Calculated properties

With r²SCAN, we obtain for defect chalcopyrite cobalt thiogallate a volume of 20.7 Å³/atom.
With r²SCAN, we obtain for intermetallic ZnInGa₂ [No. 136] a formation energy of 0.16 eV/atom.
Calculations on Ca2LuCu2Si2S [R-3m] (spin-orbit: if heavy) with the bands' velocities (r2SCAN, with PBEsol's spin-orbit correction) yield a plasma energy in r2SCAN, with any correction for spin-orbit coupling of 3.35 eV.
Calculations on intermetallic Ga₄Al [No. 87] with PBEsol yield a formation energy of 0.03 eV/atom.